First-principles data

1. Fe_In point defect close to the interface of amorphous HfO<sub>2</sub> on amorphous In<sub>3</sub>GaZn<sub>2</sub>O<sub>8</sub>, 0.7 Å into the amorphous In3GaZn2O8 from interface 2, at a site bonded to 6 O, Fermi level at the VBM of amorphous In3GaZn2O8, against bcc Fe and tetragonal In: HSE06 (remark: one site in one model; a hybrid's energy for a metal is a doubtful reference; not checked against measurements) formation energy (charge 0) 0.11 eV, formation energy (charge -1) 2.83 eV
2. Ni(CH2CHCH2)Cp adsorbed on Ni/Si-terminated NiSi(111) precovered with 4.3 I per nm², 1.16 nm² cell: optB88-vdW//rev-vdW-DF2 (remark: the same calculation in rev-vdW-DF2 missed its lab check on clean surfaces) formation energy (against Ni(CH2CHCH2)Cp(g)) -1.03 eV
3. CH<sub>3</sub>CHI adsorbed on Mo(110) already carrying 8.9 Cl adatoms per square nanometre, 1.12 nm² of surface per periodic cell: RPBE//rev-vdW-DF2 (remark: the same calculation in rev-vdW-DF2 missed its lab check on clean surfaces; the layer rearranges into a higher form than its reference, and a lower one may exist) formation energy (against CH4(g), HI(g) and H2(g)) 4.34 eV
4. In_Si point defect close to the interface of amorphous SiO<sub>2</sub> on amorphous InGaZnO<sub>4</sub>, 5.8 Å into the amorphous SiO2 from interface 2, at a site bonded to 4 O, Fermi level at the VBM of amorphous InGaZnO4, against tetragonal In and Si: r2SCAN (remark: one site in one model; not checked against measurements) formation energy (charge 0) 7.41 eV, formation energy (charge -1) 7.64 eV
5. a Ge vacancy near the interface of SiO2 on Si0.5Ge0.5(001) strained to Si, 4.9 Å into the Si0.5Ge0.5 from interface 2, at a site bonded to 2 Ge + 2 Si, Fermi level at the VBM of Si0.5Ge0.5, against Ge: r2SCAN (remark: one site in one model; not converged with the cell's size; not checked against measurements) formation energy (charge +1) 3.49 eV, formation energy (charge -1) 3.11 eV
6. Mo(N(CH3)2)3 adsorbed on Si-terminated tetragonal MoSi2(112) precovered with 1.2 N(CH3)2 per nm², 1.65 nm² of surface per periodic cell: rev-vdW-DF2 (remark: this method missed its lab check on clean surfaces) formation energy (against Mo(s), CH4(g), NH3(g) and H2(g)) 2.92 eV, change in adsorption energy from the clean surface (positive if weaker) -0.09 eV
7. interstitial H near the interface of amorphous La2O3 on amorphous SiO2, 4.0 Å into the amorphous La2O3 from interface 1, bonded to 1 O at charge +2, bonded to 2 La at charge -1, Fermi level at the VBM of amorphous La2O3, against H2 molecules: HISS (remark: one site in one model; not converged with the cell's size; its depth differs with its charge; not checked against measurements) formation energy (charge +2) -5.04 eV
8. interstitial nitrogen near the interface of SiO<sub>2</sub> on Si<sub>3</sub>N<sub>4</sub>, amorphous SiO<sub>2</sub> layer, 1.2 Å away from interface 1, bonded to 1 nitrogen when the charge is +3 and to 3 silicon when it is -3, Fermi level at the top of the valence band of amorphous Si<sub>3</sub>N<sub>4</sub>, with respect to N<sub>2</sub> molecules: HSE06 (remark: one site in one model; the defect moves or rebonds away from this site; its depth differs with its charge; not checked against measurements) formation energy (charge +1) 2.18 eV, formation energy (charge -1) 4.32 eV